First-principles data

## Ba3Ag2Sn2, (001) film, about 8 Å thick (on the ordered crystal's own axes)
HSE06 results
N(E) within ~0.2 eV of EF: 0.617 states/eV per atom

## (110) tetragonal Ru2NiGeSi2 surface [P4/mmm, tetragonal], slab thickness = 8.4 Å
PBEsol results
N(E) within ~0.2 eV of EF: 0.478 states/eV per atom

## (0001) trigonal In2Te surface [P-3m1, trigonal], slab thickness = 11.0 Å
LDA results
N(E) within ~0.2 eV of EF: 0.439 states/eV per atom

## (11-20) rhombohedral IrCu3 surface [R-3m, rhombohedral], slab thickness = 6.5 Å
r2SCAN results
N(E) within ~0.2 eV of EF: 0.739 states/eV per atom

## Ba4PtP [C2/c], (001) surface, 6.3 Å film
r2SCAN+SOC results
N(E) within ~0.2 eV of EF: 0.823 states/eV per atom

## (10-10) trigonal Pd7Cu4Ga surface [P-3m1, trigonal], slab thickness = 7.3 Å
r2SCAN results
remark: doubtful
N(E) within ~0.2 eV of EF: 0.485 states/eV per atom

## (110) tetragonal Pt2Pd3Cu surface [P4/mmm, tetragonal], slab thickness = 7.8 Å
r2SCAN results
N(E) within ~0.2 eV of EF: 1.358 states/eV per atom

## Mg4PdZn2, (0001) surface slab, approximately 7 Å thick, indexed in the unit cell of the ordered structure
BEEF-vdW results
N(E) within ~0.2 eV of EF: 0.450 states/eV per atom

## (110) tetragonal Ti2MoFe surface [P4/mmm, tetragonal], slab thickness = 8.5 Å
r2SCAN results
N(E) within ~0.2 eV of EF: 1.181 states/eV per atom

## (111) L12 VRh3 surface, slab thickness = 8.7 Å
r2SCAN results
N(E) within ~0.2 eV of EF: 1.047 states/eV per atom

## (11-20) trigonal PdPt2NiGe2 surface [P3m1, trigonal], slab thickness = 8.0 Å
PBEsol results
N(E) within ~0.2 eV of EF: 0.609 states/eV per atom

## CaIn2Ir4Sn4, (001) surface slab, approximately 14 Å thick, indexed in the ordered unit cell, with Ga on the outermost Sn sites
r2SCAN results
N(E) within ~0.2 eV of EF: 0.361 states/eV per atom

## (010) monoclinic Y6Bi5Te surface [C2/m, monoclinic], slab thickness = 19.8 Å
r2SCAN+D3(BJ) results
N(E) within ~0.2 eV of EF: 0.307 states/eV per atom

## CaPt2 [P63/mmc], (10-10) surface, 4.6 Å film
SOGGA results
N(E) within ~0.2 eV of EF: 0.983 states/eV per atom

## (110) tetragonal Ti2TaBi surface [P4/mmm, tetragonal], slab thickness = 7.4 Å
r2SCAN results
N(E) within ~0.2 eV of EF: 1.090 states/eV per atom

## Ta3Ni4 [I4/mmm], (100) surface, 6.3 Å film
r2SCAN results
N(E) within ~0.2 eV of EF: 0.954 states/eV per atom